| compound | space group | system | functional | remark | result |
|---|---|---|---|---|---|
| ThTeF₂ | Pmmn, orthorhombic | - | HSE06 | - | theoretical E_gap 2.13 eV |
| Ti₆AlGa₂N₃ | C2/m, monoclinic | C2/m order with 67% unlike pairs | HSE12s | - | theoretical E_gap 0.00 eV |
| LaMnSbO₆ | P312, trigonal | at 6 GPa | r2SCAN | - | conduction-band effective mass 1.34 m_0 |
| UPdAs₂ | P4/nmm, tetragonal | - | HISS | - | theoretical E_gap 0.00 eV |
| HfPdMn | I4mm | - | PET-OMat-S (machine-learned potential) | - | modulus of rigidity (Hill average) 44.59 GPa; Young's modulus (Voigt–Reuss–Hill average) 118.2 GPa; ν_VRH 0.326; longitudinal sound speed in the polycrystalline material 3.909 km/s; transverse acoustic velocity vT in polycrystalline form 1.988 km/s; Debye temperature ΘD from the average sound velocity 259.6 K |
| TaOBr₂I | C2/m, monoclinic | - | HSE06+D3(BJ) | - | theoretical E_gap 2.32 eV |
| Cs₂LiFeCl₆ | Fm-3m, cubic | - | optPBE-vdW | not the ground state | cell volume per atom 26.5 Å³ per atom |
| Pt₁₂CoNi₂ | I4/m, tetragonal | - | r2SCAN | doubtful: it includes the strain energy of another functional's geometry | formation enthalpy -0.06 eV/atom |
| Ti₄BC | Imma, orthorhombic | at 16 GPa | r2SCAN | - | a 5.940 angstrom; lattice parameter b 6.012 angstrom; c 8.491 angstrom; volumetric mass density 4.694 g/cm³; average nearest-neighbor distance 2.085 angstrom; shortest Ti–neighbor distance in the first coordination shell 2.076 angstrom |
| GeAsSe | Pnna, orthorhombic | +2.25% biaxial strain in the (001) plane | CAM-B3LYP | - | theoretical minimum direct band gap 4.944 eV |
| As₂Se₃ | Pnma, orthorhombic | - | r2SCAN+D3(BJ) | - | hole effective mass (harmonic mean over directions) 0.765 m_0 |
| AsS | P63/mmc | at 4.5 GPa | PET-OMat-S (machine-learned potential) | doubtful: it includes the strain energy of another functional's geometry | ΔH relative to C2/c 250.1 meV atom⁻¹ |